First-principles data

compound & space group & system & theory & remark & result \\
\hline
NbW3S4Te4 & #6 & (010)-plane biaxial strain: +1.2% & PBE+D3(BJ) & - & DOS near E_F (about ±0.4 eV) 0.344 states/eV per atom; strain energy E_s 1.737 meV atom⁻¹; ⟨σ_∥⟩ (tension positive) 0.993 GPa \\
V2WNbO8 & #35 & - & LAK & - & DOS near E_F (about ±0.4 eV) 0.187 states/eV per atom; spin polarization near the Fermi level 29.65 %; max. atomic spin moment m_s 1.675 Bohr magnetons \\
VMo2WTe8 & #6 & - & r2SCAN+rVV10 & - & DOS near E_F (about ±0.4 eV) 0.357 states/eV per atom \\
PdSi4 & Ccce & - & r2SCAN meta-GGA & - & DOS near E_F (about ±0.4 eV) 0.223 states/eV per atom; highest Γ-point phonon frequency of the simulation cell 392.8 cm^-1 \\
NbTaC & #156 & +3% strain applied along the [0001] axis & DFT (PBEsol) & - & DOS near E_F (about ±0.4 eV) 0.368 states/eV per atom \\
Pd5Hg & P3m1 & - & r2SCAN+rVV10 & doubtful & DOS near E_F (about ±0.4 eV) 1.175 states/eV per atom \\
Co7Zr4Ge6 & #229 & +0.5% strain applied along the [001] axis & r2SCAN meta-GGA & - & DOS near E_F (about ±0.4 eV) 0.438 states/eV per atom; strain energy E_s 0.259 meV atom⁻¹; longitudinal stress in uniaxial tension (+) or compression (−) 1.184 GPa \\
Ti2ZrWSi8 & #38 & - & DFT (PBE) & - & DOS near E_F (about ±0.4 eV) 0.409 states/eV per atom \\